According to r2SCAN + transition-state theory with r2SCAN vibrations, Ru2Si (Pnma) (stoichiometric crystal) (remark: this method missed its lab check on diffusion in compounds; a lower path may exist) has an E<sub>a</sub>(D<sub>f</sub>.u., ∥ b, 300 °C) for net transport of whole formula units, non-tracer of 3.58 eV, a base-10 logarithm of the formula-unit diffusion coefficient for net, non-tracer transport along [010], in cm²/s, at 100 °C of -49.0, a base-10 logarithm of the formula-unit diffusion coefficient for net, non-tracer transport along [010], in cm²/s, at 300 °C of -32.2, a base-10 logarithm of the formula-unit diffusion coefficient for net, non-tracer transport along [010], in cm²/s, at 400 °C of -27.5, a b-axis D<sub>0</sub> of the net-transport diffusivity of complete formula units, not tracer of 0.2 cm²/s and a diffusional activation volume, net transport of stoichiometric formula units rather than tracer, b direction of 0.93 atomic volumes.